First-principles data

NiPt2I9 in P321 was studied in MACE-MPA-0 (machine-learned potential) (remark: doubtful: the cell and its end members may not have kept one structure), where its mixing energy relative to PtI3 and NiI3 in the P321 structure equals -17.81 meV/atom.